Within MACE-MPA-0 (machine-learned potential), Mg₂Fe₁₀As₃P (space group C2) (remark: doubtful: it relaxed to a cell whose proportions differ from the given one's by over 8%; without LO-TO splitting) is found to have a highest-frequency Γ mode without LO–TO splitting of 290 1/cm.

Within HLE17, RbFeO6I (space group P312) (remark: doubtful) is found to have an effective mass of electrons of 2.45 mₑ.